First-principles data

Formula  Symmetry  Case  Functional  Result
NaNiGe  P4/nmm  -  r2SCAN+rVV10  ρ 4.73 g/cm3; ΔE vs. competing phases 17 meV atom⁻¹; E_coh 3.58 eV/atom; total density of states (TDOS) at EF 0.35 per eV per atom
BP  P63mc  (11-20) facet  r²SCAN  surface energy 1.93 J m-2